When the reaction SiHCl3* → SiCl3* + H* on Si-terminated C54-TiSi2(111) precovered with 8.8 Br per nm² (1.36 nm² cell) is calculated with rev-vdW-DF2 (remark: the layer has a lower arrangement that the search missed; the surface itself rearranges; the search may have missed a lower arrangement of the layer; may include a further rebuilding of the surface; the layer is metastable), the Si-H bond length in the transition state (breaking bond) is 2.60 Å, the rigid-slab imaginary frequency at the first-order saddle point, given as a positive number is 614 cm^-1, the q_ads(TS), net Bader charge is -0.67 e and the E_ZPE(TS) − E_ZPE(IS) is -0.10 eV.